amorphous SiO2 with 4.1 OH/nm², reaction O-H* + SiH4 → O-SiH3* + H2, 1.45 nm² cell by ωB97M-V//r2SCAN+rVV10 (remark: not checked against measurements; one patch of a glass that a learned potential made; the slab has a lower form) -> reaction energy before product desorption, relative to the separated reactants -0.89 eV, ΔE_rxn (separated reactants → separated products) -0.85 eV, product desorption energy 0.03 eV
amorphous Si3N4 surface with 4.3 NH2 nm⁻² and 4.3 NH nm⁻², reaction N-H* + MoO2Br2 → N-MoO2Br* + HBr, 1.16 nm² cell by rev-vdW-DF2//r2SCAN+rVV10 (remark: not checked against measurements; its edge-sharing tetrahedra may be unusually reactive; one patch of a glass that a learned potential made; the slab has a lower form) -> ΔE_rxn (separated reactants → separated products) -0.02 eV, annealed-surface reaction energy, separated reactants to separated products -0.14 eV
amorphous-phase CaMgSi2O6, reaction Ca-O + H2O → Ca-OH + H-O of one molecule with one Ca-O bond, at one 2.56 Å bond picked as typical, with the attacked Ca bonded to 7 O, and the leaving O to 1 Si, 1 Mg and 2 Ca at angles of 92°, 93° and 96° to the bond by r2SCAN+rVV10 (remark: this method missed its lab check on reaction energies; a learned potential made the glass; other bonds change too; the search is unsure in glasses with a metal; the molecule falls apart with no barrier) -> E(product) − E(empty glass) − E(free molecule) 0.17 eV
reaction MoHCp(CO)3* + O* → MoH(cyclo[CCHCHCHCH])(CO)3* + OH* on Mo(110) by optB88-vdW//rev-vdW-DF2 (remark: this method puts whole depositions too far uphill) -> reaction energy at infinite separation of the adsorbed species 1.17 eV
the reaction NH3* + I* → NH2* + HI* on N-terminated ε-TaN(10-11) by RPBE//rev-vdW-DF2 (remark: not checked against measurements) -> reaction energy at infinite separation of the adsorbed species 1.41 eV
organosilicate glass (SiCOH) with one methyl group to three Si (modelled as Si30C10O55H30), reaction Si-CH3 + HF → Si-F + CH4 of one molecule with one Si-CH3 bond, at one 1.83 Å bond picked as typical, with the attacked Si bonded to 3 O and 1 C, and the leaving C to 3 H and 1 Si at angles of 110°, 111° and 112° to the bond by r2SCAN+rVV10 (remark: this method missed its lab check on reaction energies; the glass is a bond-switching model) -> energy of reaction (referenced to the free gas and pristine glass, with the byproduct desorbed to the gas phase, negative when favorable) -1.54 eV
uncovered Pt(111) surface, reaction Cl* + SiMe3* → SiMe3Cl (ligand's removal by a reducing agent's fragment; following SiMe3Cl → SiMe3* + Cl*; the grafted Si is bonded to one Pt of the surface), 1.07 nm² cell by rev-vdW-DF2//r2SCAN+rVV10 (remark: not checked against measurements; its electronic state is in doubt) -> ΔE_rxn (separated products) 1.06 eV, ΔE_rxn (adsorbed products, before desorption) 0.45 eV, E_des of the gaseous product 0.61 eV
the reaction Al(acac)(CH3)* → Al(acac)* + CH3* on Al/Sc-terminated Al3Sc(111), acac: acetylacetonate by r2SCAN+rVV10//rev-vdW-DF2 (remark: this method puts whole depositions too far uphill) -> reaction energy at infinite separation of the adsorbed species 0.47 eV